Computed values

GGA-PBEsol gives the band of the antisymmetric Si-O stretch of O bonded to two Si (one mode per cell) at the reacting site after the step O-H* + SiMe2(NMe2)2 → O-SiMe2(NMe2)* + HNMe2 on low-cristobalite SiO₂(101) (single-silanol coverage: 4.9 nm⁻²) (1.6 nm² cell) (remark: such values missed their lab check in r2SCAN+rVV10; the product may have lower forms) a harmonic wavenumber of 1082 cm-1.
GGA-PBEsol gives the band of the rock of CH3 bonded to Al (the 3rd highest in wavenumber of 3 such; one mode per cell) at the reacting site after the step Si-H* + AlMe3 → Si-AlMe2* + CH4 on H-terminated Si(100)-(2×1) (one H per dimer atom) (1.2 nm² cell) (remark: the product may have lower forms) a harmonic wavenumber of 525 cm-1.